DFT results

formula  symmetry  system  functional  result  experiment
potassium tantalum oxide KTaO3  Pm-3m  under +1.5% shear between [110] and [001]  HSE06  calculated electronic band gap 3.48 eV  unstrained KTaO3 (perovskite, Pm-3m): band gap = 3.5 eV
Cr-Sn compound CrSn2  P6222  -  AM05  magnetization M 1.16 Bohr magnetons per atom  -
VSn  P6/mmm  +2% biaxial strain in the (10-10) plane, other dimensions held  PBEsol+DMFT  long-time d-shell moment in the paramagnet (maximum over sites) 0.589 Bohr magnetons; largest unscreened (instantaneous) d-shell local moment 2.023 Bohr magnetons; mass enhancement m*/m 1.657  -
Ag-Cu-Au-In compound AgCu3Au3In  P-6m2  at 6 GPa  PBEsol  DOS within ~0.2 eV of EF 0.232 states/eV per atom  -
lanthanum palladium platinum silicide La2Pd5PtSi  Cm  -  vdW-DF-cx  DOS within ~0.2 eV of EF 0.390 states/eV per atom  -
Mn-Co-Ni-Pt compound MnCo2Ni4Pt  Fmm2  -  PBEsol  magnetization M 1.22 Bohr magnetons per atom  -
Zr2GeAs3  P-4m2  -  SG4  atomic volume 18.4 Å³/atom  -
Ag4Ge2S4TeSe  Cm  +1% biaxial strain parallel to (001)  AM05  hole effective mass (harmonic mean over directions) 0.196 mₑ  -